First-principles data

hexagonal titanium diboride (TiB2) in P6/mmm, No. 191, Au_i diffusion by optB86b-vdW on r2SCAN geometries (remark: not checked against measurements; may not be converged with the cell's size) => solution energy at the highest saddle point, relative to bulk Au 13.91 eV